| Formula | Space group | System | Theory | Remark | Result |
|---|---|---|---|---|---|
| SiH2Cl2 adsorbed on a free monolayer of WSe2 | - | coverage 0.66 per nm², intact | ωB97M-V//r2SCAN+rVV10 | not checked against measurements | adsorption energy, defined as E(adsorbate/surface) − E(surface) − E(free adsorbate) -0.40 eV |
| glassy AlOF | - | ligand transfer F* + Hacac → acac* + HF, which hands acac to a top Al atom (originally bonded to 4 F and 2 O), 1.39 nm² surface cell | RPBE//r2SCAN+rVV10 | r2SCAN+rVV10 missed its lab check on barriers; a higher saddle may lie on the way; a lower path may exist; one site of one small amorphous model; the barrier may be largely the molecule's release from another site; the starting site has a lower form | activation barrier relative to the adsorbed state 2.19 eV; transition state energy with respect to the separated reactants 2.16 eV |
| two-atom system of uncharged C and Rh in free space | - | lowest-energy state found, zero impact parameter, as a function of c.m. collision energy | scalar-relativistic CCSD(T) | not checked against measurements | closest-approach distance at 1 eV 1.226 Å; closest-approach distance at 3 eV 1.191 Å; closest-approach distance at 10 eV 1.106 Å; closest-approach distance at 30 eV 0.974 Å; closest-approach distance at 100 eV 0.792 Å; closest-approach distance at 300 eV 0.610 Å |
| wurtzite-type Zn0.67Mg0.33O containing Ga at 12.5% of cation sites and charge-balancing cation vacancies at 6.25% of cation sites | - | cell and ions relaxed to zero stress, single Zn23Mg16Ga6O48 SQS cell | r2SCAN | not checked against measurements | static relative permittivity εr normal to c at constant strain 7.23; static relative permittivity εr along c at constant strain 9.84 |
| gas-phase dissociation Mo(NtBu)2Br2⁻ → Mo(NtBu)2Br + Br⁻ | - | - | ωB97M-V//ωB97X-D3(BJ) | not checked against measurements | dissociation energy at 0 K 2.15 eV |
| HfAu | P4/nmm | r2SCAN structure | r2SCAN | - | ⟨vF⟩ 6.03 ×10⁵ m/s |
| near-interfacial V_O defect containing 2 added H atoms, a-Al2O3 on a-InGa3Zn2O8 | - | within non-crystalline Al2O3, 0.7 Å from interface no. 1 | HISS | one site in one model; includes a wider rearrangement of the stack; not checked against measurements | Eb relative to 2 free H atoms (positive if bound), at fixed charge q = +1 4.09 eV; Eb relative to 2 free H atoms (positive if bound), at fixed charge q = 0 6.14 eV |
| interstitial O near the interface of amorphous HfO2 on amorphous InGaZnO4 | - | 1.8 Å into the amorphous HfO2 from interface 1, bonded to 3 Hf at charge +2, bonded to 1 Ga + 2 Hf + 1 In at charge -2 | HSE06 | one site in one model; a metastable level; the defect moves or rebonds away from this site; this method missed its lab check | ε(+1/0) − E_VBM, a-InGaZnO4 1.12 eV; EC − Et (+1/0, a-InGaZnO4) 1.51 eV; ε(+1/0) − E_VBM, a-HfO2 0.81 eV; EC − Et (+1/0, a-HfO2) 4.75 eV |